## HfTa(PO4)3 (R3c, No. 161), at a temperature of 300 K
DFT-r2SCAN results
median v_g (heat carriers): 2.6 km/s

## Zr2CuAuGa2 intermetallic (P3m1, No. 156)
DFT-r2SCAN results
EFG V_zz (Au): 3.78 ×10²¹ V/m²
quadrupole asymmetry parameter for gold: 0.00

## barium vanadium fluoride BaV2F6 (P-31m, No. 162)
r2SCAN+SOC results
magnetic anisotropy energy density: 0.074 MJ/m³
E_MAE: 0.034 meV per magnetic atom

## manganese gallium germanide MnGaGe (P4/nmm, No. 129)
r2SCAN+SOC results
magnetic anisotropy energy density: 0.18 MJ/m³
E_MAE: 0.055 meV per magnetic atom

## yttrium aluminum nitride YAl7N8 (Cm, No. 8), nitrogen self-interstitial (N_i)
r2SCAN with HSE06 band edges results
trap level E_t − E_v (3+/2+): 0.02 eV

## ScHfCr4 (F222)
r2SCAN+SOC results
magnetic anisotropy energy density: 2.94 MJ/m³
E_MAE: 0.47 meV per magnetic atom

## strontium titanium oxide Sr2Ti2O5 (Cmmm, No. 65)
DFT-HSE06 results
highest Ti on-site moment magnitude within atom-centered spheres: 0.63 μB

## Li2ZnGeSe4 (Pc)
DFT-r2SCAN results
RMS atomic displacement (Li, a axis, 298 K): 0.157 angstrom
b-axis RMS displacement of Li at 298 K: 0.157 angstrom
r.m.s. amplitude of thermal vibration of Li along the c-axis at T = 298 K: 0.155 angstrom
RMS atomic displacement (Zn, a axis, 298 K): 0.125 angstrom
b-axis RMS displacement of Zn at 298 K: 0.124 angstrom
r.m.s. amplitude of thermal vibration of Zn along the c-axis at T = 298 K: 0.128 angstrom

## CrNi5Pt2 (Pbam)
DFT-r2SCAN results
volume: 12.2 Å³ per atom

## sodium copper manganese bromide NaCu2MnBr6 (C2/c, No. 15)
DFT-r2SCAN results
T_C: 158 K
mean-field ordering temperature: 185 K
Weiss constant θ: 185 K
spin-wave bandwidth: 32 meV

## Sr5AuZn2 intermetallic (I4/mcm, No. 140)
DFT-r2SCAN results
EFG V_zz (Au): -14.7 ×10²¹ V/m²
quadrupole asymmetry parameter for gold: 0.00
magnitude of the Au quadrupole coupling constant: 194 MHz
highest ν_NQR(Au): 97.0 MHz

## SbAsSe3 (P21/m, No. 11)
r2SCAN+rVV10 shifted to the HSE06 gap results
direct-transition absorption onset at α = 10 × 10⁴ cm⁻¹: 1.27 eV

## VCoNi2 intermetallic (P4/mmm, No. 123)
r2SCAN+SOC results
m_orb(Co) for M ∥ c: 0.040 μB

## rubidium gold chloride Rb2AuCl (Cmcm, No. 63)
r2SCAN+rVV10 shifted to the HSE06 gap results
direct-transition absorption onset at α = 10 × 10⁴ cm⁻¹: 1.97 eV

## RhPt6Ga intermetallic (Fmmm, No. 69)
DFT-r2SCAN results
quadrupole asymmetry parameter for rhodium: 0.14

## barium bismuth hafnium oxide Ba3BiHf2O9 (P-3m1, No. 164)
DFT-r2SCAN results
ΔE_hull: 53 meV/atom
cohesion energy: 6.16 eV atom⁻¹
spin-orbit-corrected formation energy per atom: -3.012 eV atom⁻¹

## CaAuIn4 intermetallic (Cmcm, No. 63)
DFT-r2SCAN results
EFG V_zz (Au): 3.50 ×10²¹ V/m²
quadrupole asymmetry parameter for gold: 0.36

## lanthanum zinc oxide La2Zn2O5 (Pnma, No. 62), lanthanum self-interstitial (La_i), under the most favorable growth conditions for the defect
r2SCAN with HSE06 band edges results
remark: further charges may be stable
ΔE_f(q = +3) with the Fermi energy at the VBM: -0.89 eV

## lanthanum sulfide La2S3 (Pnma, No. 62)
r2SCAN+SOC results
remark: The undoped crystal's own electrons and holes change the coefficient by 10 μV/K or more up to 10¹⁸ per cm³ at 900 K, and the second set's often at heavier doping and lower temperature too. Those values hang on the gap, and on giving electrons and holes the same relaxation time. r2SCAN usually makes a gap too narrow. HSE06 gives these bands a gap of 1.68 eV
undoped Seebeck coefficient α at 600 K (scattering rate ∝ DOS): -1053 μV K⁻¹

## La3Fe2Al3 intermetallic (C2/m, No. 12)
DFT-r2SCAN results
T_C: 334 K
spin-wave stiffness constant D: 424 meV Å²
exchange stiffness A: 3.3 pJ/m

## Ru5Ir intermetallic (Cm, No. 8)
DFT-r2SCAN results
EFG V_zz (Ir): -2.07 ×10²¹ V/m²
quadrupole asymmetry parameter for iridium: 0.12
magnitude of the Ir quadrupole coupling constant: 40.8 MHz
highest ν_NQR(Ir): 20.4 MHz

## NiPt9Al2 intermetallic (P4/mmm, No. 123)
r2SCAN+SOC results
μ_orb of Ni (spins ∥ a): 0.056 μB
m_orb(Ni) for M ∥ c: 0.050 μB

## ScNi2Pt intermetallic (P4/mmm, No. 123)
r2SCAN+SOC results
μ_orb of Ni (spins ∥ a): 0.013 μB

## wurtzite-stannite Cu2ZnSiS4, structure relaxed at the r²SCAN level
G0W0 and the Wannier-Mott model, for the lowest exciton, which may be dark or indirect results
remark: with the binding by the Wannier–Mott model
calculated E_g^opt: 2.70 eV
measured: band gap 3.25 eV (orthorhombic, wurtzite-derived)